Calculated properties

Ba2MnO3 (C2/c) was studied in r²SCAN+U, where its bulk modulus equals 75 GPa. Within r²SCAN+rVV10, LiMn3Br8 (R-3m) (remark: without scattering by electrons or spins; metallic, and in good metals electrons carry most of the heat; the lattice part leaves out scattering by electrons, so may be too high) is found to have a lattice thermal conductivity along a at 300 K by the Boltzmann equation in r2SCAN of 1.61 W/(m K), a lattice thermal conductivity along b at 300 K by the Boltzmann equation in r2SCAN of 1.61 W/(m K), a lattice thermal conductivity along c at 300 K by the Boltzmann equation in r2SCAN of 0.48 W/(m K), a mean lattice thermal conductivity with one isotope of each element at 300 K by the Boltzmann equation in r2SCAN of 1.24 W/(m K) and a lattice thermal conductivity in its best direction at 300 K by the Boltzmann equation in r2SCAN of 1.61 W/(m K).